Task: estimate the r²SCAN result for SrSiN2 [#122].
Answer: electron band mass 1.07 m0

Task: estimate the PET-OMat-S (machine-learned potential) result for Ga2Al2NSb3 [#160].
Answer: lowest zone-centre optic mode frequency (negative when imaginary) -65.61 1/cm

Q: What does GGA-PBEsol give for Sr2CdPbTe4 [#10] (remark: doubtful)?
A: The harmonic average of the effective mass of holes over crystal directions is 0.698 m0.

Q: What does TASK give for AgRhPbS4 [#74]?
A: The harmonic average of the effective mass of holes over crystal directions is 0.785 m0.

Q: What does HSE give for Mg4TiAg [#123] (lattice parameters set to Mg4ScAg values)?
A: The electronic density of states near the Fermi level (within about 0.2 eV) is 0.484 states/eV per atom.

Task: estimate the mBEEF result for BaPt2Li4 [#139].
Answer: V/N 17.0 Å³ per atom

Task: estimate the r²SCAN result for Ti4GaGe [#187].
Answer: V/N 15.7 Å³ per atom

Q: What does r²SCAN give for CaMgPd2Ge2 [#164]?
A: The enthalpy of formation is -0.69 eV per atom.